First-principles data

With DFT-r2SCAN, we obtain for LaH3 (space group P63/mmc) a volume per atom of 12 Å3/atom.

With PET-OMat-S (machine-learned potential), we obtain for Al₄Ir₂Cu (space group P4/mmm, no. 123) a volume per atom of 15 Å3/atom.

Calculations on Ga₄In₃P₂As₅ (space group Cm, no. 8) with DFT-PBEsol yield a volume per atom of 24 Å3/atom.

With DFT-r2SCAN, we obtain for TaVFe2P2 (space group Pmn21) a volume per atom of 12 Å3/atom.